Calculated properties

1. trigonal AlBN2 [P3m1, trigonal], under biaxial strain of -1% in the (0001) plane: r2SCAN ΔE vs. the undeformed cell 3.311 meV atom⁻¹, mean in-plane stress σ_∥ (positive = tensile) -6.081 GPa
2. tetragonal Mo5W2Nb [I4/mmm, tetragonal]: PET-OMAD-S (machine-learned potential) enthalpy of formation -0.04 eV atom⁻¹
3. PbMnF6 [R-3m]: r2SCAN enthalpy of formation -2.70 eV atom⁻¹
4. monoclinic PbZnSr2Te4 [P2/m, monoclinic]: evGW@r2SCAN calculated E_g (direct) 1.683 eV
5. tetragonal SnAlAgTe4 [I-4, tetragonal]: LDA (remark: without LO-TO splitting) highest phonon wavenumber at q = 0 (without LO–TO splitting) 312 1/cm
6. cubic MgTe [F-43m, cubic]: AFQMC cohesive energy of the solid 3.049 eV atom⁻¹ [experiment: MgTe (phase not stated): cohesive energy 132 kcal/mol, or 2.86 eV per atom (four-coordinate structure)]
7. tetragonal ScBaSiF [P4/nmm, tetragonal], under biaxial strain of +1.5% in the (100) plane: HISS lowest Γ-point phonon frequency excluding acoustic modes (imaginary reported as negative) 54.96 1/cm
8. tetragonal Zn3Ni2Nb [P4/mmm, tetragonal]: r2SCAN+rVV10 electronic density of states near the Fermi level (within about 0.2 eV) 0.476 states/eV per atom
9. ScIrGa2 [Cmcm]: r2SCAN V/N 16.7 Å^3/atom
10. rhombohedral Sn2ZrN4 [R3m, rhombohedral]: PBEsol elastic stiffness constant C13 118.0 GPa, elastic stiffness constant C33 307.4 GPa, elastic stiffness constant C44 72.80 GPa, VRH Poisson's ratio 0.307, v_L (polycrystal) 6.577 km/s, polycrystalline shear wave velocity 3.470 km/s
11. tetragonal AlFe2Si [P4/mmm, tetragonal]: PBEsol+DMFT largest paramagnetic-state d-shell local moment at long times 0.222 μ_B, highest instantaneous on-site magnetic moment of the d electrons 1.594 μ_B, quasiparticle mass enhancement 1/Z 1.373
12. Zr2GaSb3 [P-4m2], +2.4% shear strain between [100] and [001]: PBEsol (remark: without LO-TO splitting) highest phonon wavenumber at q = 0 (without LO–TO splitting) 208 1/cm
13. monoclinic Cs5HBr3F [Cm, monoclinic]: WC calculated VBM–CBM gap 3.03 eV
14. cubic Al3Co5 [Im-3m, cubic]: WC net magnetization 0.52 Bohr magnetons per atom
15. zinc blende SiGe, P = 1.5 GPa: WC V/N 21.1 Å^3/atom
16. rhombohedral Zn3Cd4S6Se [R3m, rhombohedral], under biaxial strain of -1% in the (0001) plane: r2SCAN ΔE vs. the undeformed cell 1.575 meV atom⁻¹, mean in-plane stress σ_∥ (positive = tensile) -1.100 GPa
17. Ca4N2ClI [R-3m], +2.4% biaxial strain in the (11-20) plane, other dimensions held: HSE06 (remark: without LO-TO splitting) highest phonon wavenumber at q = 0 (without LO–TO splitting) 479 1/cm
18. rhombohedral Sb3Te2 [R-3m, rhombohedral]: PET-OMAD-S (machine-learned potential) (remark: doubtful: it relaxed to a cell whose proportions differ from the given one's by over 8%) enthalpy of formation -0.07 eV atom⁻¹
19. GaAl3N3As [Pm]: PBEsol lowest Γ-point phonon frequency excluding acoustic modes (imaginary reported as negative) 94.81 1/cm
20. orthorhombic RuNb2 [Fmmm, orthorhombic]: r2SCAN calculated VBM–CBM gap 0.00 eV
21. rhombohedral BiLaBa2O6 [R-3, rhombohedral]: WC conduction-band effective mass 0.50 m0
22. rhombohedral Cd4S3Te [R3m, rhombohedral]: vdW-DF2 enthalpy of formation -0.65 eV atom⁻¹
23. hexagonal Ti2S [P63/mmc, hexagonal], cell parameters taken from Zr2S: r2SCAN (remark: doubtful) 300 K lattice-scattering resistivity in the basal plane 151.9 uOhm cm, e-ph resistivity at room temperature (I ∥ c) 118.8 uOhm cm, electron-phonon mass enhancement parameter λ 0.432, 300 K electron mean free path 2.171 nm [experiment: unstrained Ti2S (Pnnm): resistivity 300 μΩ cm (293 K)]
24. orthorhombic PbGeSi2O8 [Immm, orthorhombic]: r2SCAN reciprocal of the direction-averaged inverse hole effective mass 1.445 m0, Voigt–Reuss–Hill shear modulus 119.8 GPa, Young's modulus (Voigt–Reuss–Hill average) 308.5 GPa, VRH Poisson's ratio 0.288, v_L (polycrystal) 7.778 km/s
25. rhombohedral Cd3Mg2S3Se2 [R3m, rhombohedral], under biaxial strain of +1.5% in the (0001) plane: HSE06 calculated E_g (direct) 1.950 eV, ΔE vs. the undeformed cell 3.428 meV atom⁻¹, mean in-plane stress σ_∥ (positive = tensile) 1.408 GPa
26. trigonal GeSi10C [P3m1, trigonal]: r2SCAN+SOC enthalpy of formation 0.17 eV atom⁻¹
27. rhombohedral Ga2O3 [R-3, rhombohedral], P = 9 GPa: r2SCAN (remark: without LO-TO splitting) highest phonon wavenumber at q = 0 (without LO–TO splitting) 735 1/cm [experiment: Ga2O3 (β, C2/m) at ambient pressure: highest zone-centre phonon 772 cm⁻¹ (298 K, Ag(10), highest Raman-active mode)]
28. cubic Pd2La [Fd-3m, cubic]: optPBE-vdW lowest Γ-point phonon frequency excluding acoustic modes (imaginary reported as negative) 36.83 1/cm
29. SnGeSi2O8 [P2/m]: PBEsol calculated VBM–CBM gap 2.46 eV
30. orthorhombic CuRb3I2 [Immm, orthorhombic]: LDA lowest Γ-point phonon frequency excluding acoustic modes (imaginary reported as negative) 34.00 1/cm
31. trigonal RuTiCN [P-3m1, trigonal]: PBEsol V/N 9.8 Å^3/atom
32. rhombohedral Pb3GeSi6 [R3m, rhombohedral]: PBEsol enthalpy of formation 0.35 eV atom⁻¹